## monoclinic Zn3Cd2SeSTe3 in #8
Stillinger-Weber (force field) results
energy relative to the Cm order with 67% unlike pairs: -3.805 meV/atom

## monoclinic SnCdAg2STe3 in #8, ordered Cm structure with 50% unlike-atom pairs
HSE06 hybrid DFT results
energy relative to the Cm order with 67% unlike pairs: 0.783 meV/atom

## MgHgZn2TeSe3 in Cm, Cm order with 50% unlike pairs
r2SCAN meta-GGA results
energy relative to the Cm order with 67% unlike pairs: -6.302 meV/atom

## monoclinic Ag2MgSiTeSe3 in #9
vdW-DF-C09 results
remark: doubtful: it includes the strain energy of another functional's geometry
energy relative to the Cm order with 67% unlike pairs: 125.0 meV/atom

## triclinic SnIn2CdAs3P in #1
HSE06 hybrid DFT results
remark: doubtful: it includes the strain energy of another functional's geometry
energy relative to the Cm order with 67% unlike pairs: 10.43 meV/atom

## Li2HgSiSSe3 in P1, P1 order with 50% unlike pairs
r2SCAN meta-GGA results
energy relative to the Cm order with 67% unlike pairs: 7.901 meV/atom

## triclinic ZnCu2SiSSe3 in #1
AM05 results
remark: doubtful: it includes the strain energy of another functional's geometry
energy relative to the Cm order with 67% unlike pairs: -3.805 meV/atom

## monoclinic NbAg2CuS3Te in #8, ordered Cm structure with 50% unlike-atom pairs
optPBE-vdW results
remark: doubtful: it includes the strain energy of another functional's geometry
energy relative to the Cm order with 67% unlike pairs: 10.93 meV/atom

## Li2HgSiS3Se in Cm, Cm order with 50% unlike pairs
PET-OMat-S (machine-learned potential) results
energy relative to the Cm order with 67% unlike pairs: 10.56 meV/atom

## triclinic Cu2MgSiSSe3 in #1, ordered P1 structure with 67% unlike-atom pairs
HSEsol results
remark: doubtful: it includes the strain energy of another functional's geometry
energy relative to the Cm order with 67% unlike pairs: 12.72 meV/atom

## monoclinic Bi3Ga2AlCd3Te3 in #9
DFT-LDA results
remark: doubtful: it includes the strain energy of another functional's geometry
energy relative to the Cm order with 67% unlike pairs: -0.179 meV/atom

## monoclinic HgZn2CdSe3Te in #9
vdW-DF-C09 results
remark: doubtful: it includes the strain energy of another functional's geometry
energy relative to the Cm order with 67% unlike pairs: 7.269 meV/atom

## triclinic CdCu2GeSeS3 in #1, ordered P1 structure with 50% unlike-atom pairs
GGA-PBEsol results
energy relative to the Cm order with 67% unlike pairs: 16.57 meV/atom

## monoclinic GaCd2LiSe3S in #9
B1WC results
remark: doubtful: it includes the strain energy of another functional's geometry
energy relative to the Cm order with 67% unlike pairs: 43.23 meV/atom

## monoclinic HgCu2SiSeTe3 in #9
r²SCAN-L results
remark: doubtful: it includes the strain energy of another functional's geometry
energy relative to the Cm order with 67% unlike pairs: 89.44 meV/atom

## Cs3PSeS2 in Cc
SCAN results
remark: doubtful: it includes the strain energy of another functional's geometry
energy relative to the Cm order with 67% unlike pairs: -0.967 meV/atom

## monoclinic Pd4Ni2Co6Fe3 in #8, ordered Cm structure with 33% unlike-atom pairs
HSE06 hybrid DFT results
remark: doubtful: it includes the strain energy of another functional's geometry
energy relative to the Cm order with 67% unlike pairs: 30.01 meV/atom

## monoclinic Nb2FeS6 in #8, ordered Cm structure with 56% unlike-atom pairs
PET-OMat-S (machine-learned potential) results
remark: doubtful: it includes the strain energy of another functional's geometry
energy relative to the Cm order with 67% unlike pairs: 13.98 meV/atom